Computed values

When In2STe2 [R3m] is calculated with PBE+D3(BJ), the electronic density of states at the Fermi level N(EF) is 0.332 states/eV per atom.
When NbMoS₄ (niobium molybdenum sulfide) [P-6m2] (at 0.5 GPa) is calculated with r²SCAN+D3(BJ)-ATM, the electronic density of states at the Fermi level N(EF) is 0.428 states/eV per atom.
We ran DFT-LDA on CdGeSe₂ [I4/mcm] (in the unit cell of CdGeS₂) and found that its electronic density of states at the Fermi level N(EF) is 0.354 states/eV per atom.
When MgP₂TiTe₆ [C2] is calculated with rev-vdW-DF2 (remark: not the ground state), the electronic density of states at the Fermi level N(EF) is 0.571 states/eV per atom, the electron spin polarization in an energy window around EF is 44.09 % and the highest spin magnetic moment among all atomic sites is 0.375 Bohr magnetons.
We ran DFT-LDA on AlB2 [P6/mmm] (on the lattice of MgB2) and found that its electronic density of states at the Fermi level N(EF) is 0.141 states/eV per atom.
When ZrSeTe [P3m1] (at 2 GPa) is calculated with GGA-PBE, the electronic density of states at the Fermi level N(EF) is 0.293 states/eV per atom and the average electron speed at the Fermi level is 4.506 10⁵ m/s.
When PtSeTe [P3m1] (at 1 GPa) is calculated with rVV10, the electronic density of states at the Fermi level N(EF) is 0.372 states/eV per atom.
We ran DFT-LDA on the Mn-Fe-Co compound Mn₂FeCo [P4/mmm] (uniaxially strained by +2% along [001]) and found that its electronic density of states at the Fermi level N(EF) is 1.133 states/eV per atom, its average electron speed at the Fermi level is 2.111 10⁵ m/s, its electron spin polarization in an energy window around EF is 73.28 % and its highest spin magnetic moment among all atomic sites is 2.035 Bohr magnetons.